Calculated properties

Formula	Case	Method	Shortest nonbonded H···Ga distance between adsorbate H and surface Ga [Å]	Largest Si-Si bond length change upon adsorption [Å]	Maximum adsorption-induced Si–H bond length change [Å]
Si2H6 on hydroxylated β-Ga2O3(010) with 5.8 nm⁻² terminal and 5.8 nm⁻² bridging OH	coverage 0.73 per nm², intact	r²SCAN+rVV10	2.40	0.007	0.006